Computed values

Within PBE, Zr3GeO8 (I-42m) (-1.6% biaxial strain in the (001) plane) is found to have a strain normal to the (001) plane of 1.217 %.

β-AgI (P63mc) was studied in PBEsol (remark: doubtful), where its mean electronic relative permittivity equals 5.455 and its long-wavelength refractive index (mean over directions) equals 2.336. In experiments on it, the electronic permittivity is 4.2 (β (wurtzite)) and the refractive index is 2.22 (wurtzite).

Within AM05, SnYZn (No. 46) (at the lattice parameters of LaZnSn) is found to have a density of states within about 0.2 eV of the Fermi level of 0.506 states/eV per atom.

Within PBE+D3(BJ), AuBiO2 (No. 156) is found to have a density of 10.20 g/cm³, a mean distance to the nearest neighbour of 2.232 Å, a lattice constant c of 5.120 Å and a mean distance from the O site to its first shell of neighbours of 2.333 Å.